DFT results

We ran PBEsol on NiCo2Al3 in P4/mmm (remark: without LO-TO splitting) and found that its highest optical phonon frequency at Γ is 391 cm-1.